First-principles data

1. cobalt (Co) [Fm-3m], free-standing 1.27 nm diameter [110] nanowire, 30 atoms per repeat: DFT (PBEsol) largest local magnetic moment on any atom 1.80 μ_B, min. on-site moment μ<sub>min</sub> (negative if antiparallel to μ<sub>max</sub>) 1.55 μ_B, sum of local magnetic moments per 30-atom cell 50.28 μ_B
2. N on O's site near the interface of SiO2 on the polar faces of Al0.25Ga0.75N, 5.6 Å into the amorphous SiO2 from interface 1, the metal face, (0001), of Al0.25Ga0.75N against SiO2, at a site bonded to 2 Si: hybrid DFT (HSE06) (remark: one site in one model; shallow levels aren't counted) q(E<sub>F</sub> = E<sub>VBM</sub>), Al<sub>0.25</sub>Ga<sub>0.75</sub>N 1 e, q (E<sub>F</sub> at Al<sub>0.25</sub>Ga<sub>0.75</sub>N CBM) -1 e
3. magnesia (MgO) [Fm-3m], S on the O site, charge +1, spin 1/2, about D2h symmetry, nucleus: S with 6 Mg at 2.31 to 2.33 Å, part of the defect and with the most spin: hybrid DFT (HSE06) (remark: the isotropic part lacks core polarization) isotropic ³³S hyperfine constant 5.65 MHz, ³³S axial hyperfine coupling constant b (where A∥ = a + 2b) 55.5 MHz
4. carbon (C) [Fd-3m], complex of a substitutional Mg atom and a substitutional O atom, charge +1, spin 3/2, about Cs symmetry, nucleus: C with 3 C at 1.50 to 1.51 Å and 1 Mg at 2.04 Å, 4.27 Å from the atom with the most spin: hybrid DFT (HSE06) (remark: the ground state is unsure) A<sub>iso</sub>(¹³C) 37.6 MHz, ¹³C anisotropic hyperfine parameter b (A∥ = a + 2b) 14.2 MHz, Voronoi atomic spin population ρ 0.371 electrons, atomic s spin population ρ<sub>s</sub> (PAW sphere) 0.023 electrons, p-orbital spin population in the atom's PAW sphere 0.230 electrons
5. ruthenium metal (Ru) [Fm-3m], under a constant hydrostatic pressure of 8 GPa, in shear on (111) along [11-2], other stresses relaxed, stress and strain counted from the hydrostatic state: DFT (r2SCAN) lowest phonon frequency on a small supercell's q-grid at shear strain γ = 7% (zone-center acoustic modes omitted, negative for an unstable mode) 2.51 THz
6. H interstitial near where pseudomorphic Al<sub>0.5</sub>Ga<sub>0.5</sub>N meets the (0001) face of GaN, 5.1 Å into the GaN from interface 2, the N face, (000-1), of GaN against Al0.5Ga0.5N, bonded to 1 N at charge +1, bonded to 3 Ga at charge -1, Fermi level at the VBM of GaN, against H2 molecules: HISS (remark: one site in one model; its depth differs with its charge; not checked against measurements) defect formation energy in charge state +1 -1.26 eV
7. amorphous 2:3:1 indium-gallium-zinc oxide, O atom (bonded to 3 In; 1.81 Å from the defect) at interstitial H (charge -1; as a hydroxyl; nearest metals In at 2.6 Å, In at 2.7 Å, In at 2.7 Å, In at 2.8 Å and In at 2.9 Å): LAK on r2SCAN geometries (remark: such values missed their lab check; a learned potential made the glass; it may ionize in a larger cell; metals trap two of the electrons, and in HSE06 such forms are almost never as stable as charge +1; includes a lasting rearrangement of the glass) NQCC C_Q for ¹⁷O 3.47 MHz
8. reaction of Si(NH<sub>2</sub>)<sub>2</sub>(OH)-NH<sub>2</sub> (Si3N4 cluster model) with two HF in water to break the Si–N bond, 3 further explicit waters, etchant at 1 mol/L, its parts already together, associative path: B3LYP-D4/C-PCM (remark: this method missed its lab check; ωB97M-V's Si-N barriers are far below those from measured etch rates) free energy difference at 25 °C between the two points that fix the ωB97M-V barrier (upper minus lower) 36.7 kJ/mol
9. PH<sub>3</sub> adsorbed on the clean m-ZrO<sub>2</sub>(001) surface, coverage 0.93 per nm², intact: r2SCAN+rVV10 (remark: the surface is metastable, as it has a lower form) surface deformation energy 0.10 eV, deformation energy of the adsorbate 0.06 eV, interaction energy of the deformed adsorbate and surface -1.04 eV, nonlocal dispersion contribution to the adsorption energy -0.20 eV, change in zero-point vibrational energy on adsorption 0.08 eV, highest adsorbate harmonic frequency 2498 cm-1
10. splitting of surface-bound Si<sub>2</sub>H<sub>6</sub> into 2 surface-bound SiH<sub>3</sub> fragments on molybdenum(110) with a pre-existing fluorine coverage of 7.1 atoms per nm², 1.12 nm² cell: rev-vdW-DF2 (remark: this method missed its lab check on clean surfaces' barriers; the layer rearranges into a higher form than its reference, and a lower one may exist; an adsorbed state may be short-lived; no saddle, and the path may rise further) energy of the highest point on the proposed reaction path with respect to the isolated adsorbed products 0.05 eV
11. a-Ga-Zn-O (cation ratio Ga:Zn = 1:1), Zn atom (bonded to 4 O; 2.96 Å from the defect) at interstitial H (charge -1; as a hydroxyl; nearest metals Zn at 2.5 Å, Zn at 2.6 Å, Zn at 3.0 Å, Ga at 3.0 Å and Zn at 3.2 Å): DFT (r2SCAN) (remark: such values missed their lab check; a learned potential made the glass; metals trap two of the electrons) ⁶⁷Zn quadrupole coupling C_Q (eQV_zz/h) 11.5 MHz, electric field gradient asymmetry parameter 0.78
12. a-In-Ga-O (cation ratio In:Ga = 1:5), Ga atom (bonded to 4 O; 3.20 Å from the defect) at an O vacancy (charge +2; the missing O was bonded to 3 Ga; nearest metals Ga at 2.1 Å, Ga at 2.5 Å, Ga at 2.8 Å, Ga at 3.1 Å and Ga at 3.2 Å): DFT (r2SCAN) (remark: such values missed their lab check; a learned potential made the glass) ⁷¹Ga quadrupolar coupling constant C_Q 20.7 MHz, electric field gradient asymmetry parameter 0.12